crystal  symmetry  system  functional  result
wurtzite-stannite Cu2GeHgS4  Pmn21, no. 31  Mg_i defect  r²SCAN, against HSE06's band edges  donor ionisation energy (E_C − E_D) 0.23 eV; deepest defect energy level (above the VBM or below the CBM, whichever is closer) 0.23 eV
Ga3InN4  Cm, no. 8  Pt_Ga defect  r²SCAN, against HSE06's band edges  donor ionisation energy (E_C − E_D) 1.06 eV; energy of the defect's acceptor level (E_VBM = 0) 1.86 eV; deepest defect energy level (above the VBM or below the CBM, whichever is closer) 1.06 eV